First-principles data

compound, case, functional, remark, result
a-InGaZnO₄ cooled at a rate of 270 × 10¹² K/s, "In atom (bonded to 5 O at 2.05 to 2.20 Å), quenched, defect-free, sample ID 4", LAK on r2SCAN geometries, "such values missed their lab check, which had only other elements; a learned potential made the glass", ¹¹⁵In NQCC (C_Q) 270 MHz
"amorphous mixed oxide of indium, gallium and zinc in the atomic proportions 2:1:2", "In atom (bonded to 5 O at 2.08 to 2.20 Å), quenched, defect-free, sample ID 3", DFT (r2SCAN), "such values missed their lab check, which had only other elements; a learned potential made the glass", ¹¹⁵In NQCC (C_Q) -167 MHz; electric field gradient asymmetry parameter 0.58
"amorphous mixed oxide of indium, gallium and zinc in the atomic proportions 2:1:1", "In atom (bonded to 5 O; to 6 O without the defect; 2.73 Å from the defect) at an O vacancy holding one H (charge -1; as H on metal; the missing O was bonded to 3 In and 1 Zn; nearest metals Zn at 1.8 Å, In at 2.2 Å, In at 2.7 Å, In at 2.8 Å and In at 3.4 Å)", HSE06 on r2SCAN geometries, "such values missed their lab check, which had only other elements; a learned potential made the glass; it may ionize in a larger cell; metals trap two of the electrons, and in HSE06 such forms are almost never as stable as charge +1", ¹¹⁵In NQCC (C_Q) -148 MHz
"amorphous mixed oxide of indium, gallium and zinc in the atomic proportions 3:1:2", "In atom (neighbours O at 2.07, 2.11, 2.11 and 2.16 Å; nearest metal Zn at 3.16 Å; 2.31 Å from the defect) at an O vacancy (charge +2; the missing O was bonded to 3 In and 1 Ga; nearest metals Ga at 2.2 Å, In at 2.3 Å, In at 2.4 Å, In at 2.5 Å and Zn at 3.2 Å)", LAK on r2SCAN geometries, "such values missed their lab check, which had only other elements; a learned potential made the glass", ¹¹⁵In NQCC (C_Q) 383 MHz; electric field gradient asymmetry parameter 0.64
amorphous In-Ga oxide (In:Ga = 1:1), "In atom (bonded to 6 O; 3.68 Å from the defect) at an O vacancy holding one H (charge -1; as H on metal; the missing O was bonded to 2 In and 1 Ga; nearest metals In at 1.8 Å, In at 2.1 Å, Ga at 2.1 Å, In at 3.7 Å and Ga at 3.7 Å)", LAK on r2SCAN geometries, "such values missed their lab check, which had only other elements; a learned potential made the glass; metals trap two of the electrons, and in HSE06 such forms are almost never as stable as charge +1", ¹¹⁵In NQCC (C_Q) -150 MHz
amorphous In2O3, "In atom (bonded to 5 O; 3.38 Å from the defect) at interstitial H (charge -1; as H on metal; nearest metals In at 2.0 Å, In at 2.0 Å, In at 2.6 Å, In at 2.8 Å and In at 3.4 Å)", DFT (r2SCAN), "such values missed their lab check, which had only other elements; a learned potential made the glass; usually not the lowest form at this charge", ¹¹⁵In NQCC (C_Q) 310 MHz; electric field gradient asymmetry parameter 0.47
amorphous ternary oxide containing indium and zinc in a mole ratio of 1 to 2, "In atom (with a share of the trapped electrons; neighbours O at 2.14, 2.19, 2.31 and 2.33 Å; nearest metal Zn at 2.87 Å; 5.55 Å from the defect) at interstitial H (charge -1; as a hydroxyl; nearest metals Zn at 2.4 Å, Zn at 2.5 Å, In at 2.6 Å, In at 2.6 Å and In at 2.8 Å)", HSE06 on r2SCAN geometries, "such values missed their lab check, which had only other elements; a learned potential made the glass; it may ionize in a larger cell; metals trap two of the electrons, and in HSE06 such forms are almost never as stable as charge +1; includes a lasting rearrangement of the glass", ¹¹⁵In NQCC (C_Q) 223 MHz; electric field gradient asymmetry parameter 0.32
amorphous In-Ga-Zn oxide (In:Ga:Zn = 4:2:3), "In atom (with a share of the trapped electrons; neighbours O at 2.09, 2.11, 2.16 and 2.30 Å; nearest metal In at 2.80 Å; 2.07 Å from the defect) at an O vacancy holding one H (charge -1; as H on metal; the missing O was bonded to 2 In and 1 Zn; nearest metals In at 1.7 Å, In at 2.1 Å, Zn at 2.1 Å, In at 3.4 Å and In at 3.5 Å)", DFT (r2SCAN), "such values missed their lab check, which had only other elements; a learned potential made the glass; metals trap two of the electrons, and in HSE06 such forms are almost never as stable as charge +1", ¹¹⁵In NQCC (C_Q) -201 MHz; electric field gradient asymmetry parameter 0.54